r2SCAN-D4//ωB97X-D3(BJ) predicts that the gas-phase dissociation AlMe2(NEt2) → AlMe(NEt2) + CH3 (remark: not checked against measurements) has a bond dissociation energy at 0 K of 3.28 eV.

HSE06 ΔSCF on r2SCAN+rVV10 geometries predicts that a surface Ga atom (bonded to 3 As, and to Cl of the adsorbate; 0.3 Å below the adsorbate-free surface's top heavy atom) beside the adsorbed product of the step MoO2Cl2 → MoO2Cl* + Cl* on clean GaAs(110) surface (coverage 0.74 per nm²) (remark: its lab check passed, but had no case like this; the product may have lower forms) has a core-level Ga 2p3/2 binding-energy shift (relative to the substrate's own line) of 0.27 eV.